First-principles data

- amorphous indium-zinc oxide (1:5 In:Zn), Zn atom (bonded to 4 O; 3.10 Å from the defect) at interstitial H (charge -1; as a hydroxyl; nearest metals Zn at 2.5 Å, Zn at 2.5 Å, Zn at 2.5 Å, Zn at 2.6 Å and Zn at 3.1 Å): DFT (r2SCAN) (remark: not checked against measurements; a learned potential made the glass; it may ionize in a larger cell; metals trap two of the electrons, and in HSE06 such forms are almost never as stable as charge +1; without the cell's charged background, about 0.2 eV higher per unit of positive charge; with the core hole its sign may differ) initial-state Zn 1s binding-energy shift (relative to its element's mean in the defect-free film) 0.19 eV, initial-state Zn 1s binding-energy shift (relative to the same atom without the defect) 0.14 eV
- amorphous gallium-zinc oxide (1:1 Ga:Zn), Zn atom (bonded to 4 O; 2.68 Å from the defect) at an O vacancy holding one H (charge -1; as H on metal; the missing O was bonded to 1 Ga and 3 Zn; nearest metals Ga at 1.8 Å, Zn at 2.6 Å, Zn at 2.6 Å, Zn at 2.7 Å and Ga at 2.8 Å): DFT (r2SCAN) (remark: not checked against measurements; a learned potential made the glass; metals trap two of the electrons; includes a lasting rearrangement of the glass; without the cell's charged background, about 0.2 eV higher per unit of positive charge; with the core hole its sign may differ) initial-state Zn 1s binding-energy shift (relative to its element's mean in the defect-free film) 0.54 eV, initial-state Zn 1s binding-energy shift (relative to the same atom without the defect) 0.43 eV
- amorphous gallium-zinc oxide (1:5 Ga:Zn), Zn atom (bonded to 4 O; 2.93 Å from the defect) at an O vacancy holding one H (charge +1; as H on metal; the missing O was bonded to 4 Zn; nearest metals Zn at 1.6 Å, Zn at 2.0 Å, Zn at 2.1 Å, Zn at 2.9 Å and Zn at 3.5 Å): DFT (r2SCAN) (remark: not checked against measurements; a learned potential made the glass; without the cell's charged background, about 0.2 eV higher per unit of positive charge; with the core hole its sign may differ) initial-state Zn 1s binding-energy shift (relative to its element's mean in the defect-free film) -0.26 eV, initial-state Zn 1s binding-energy shift (relative to the same atom without the defect) -0.19 eV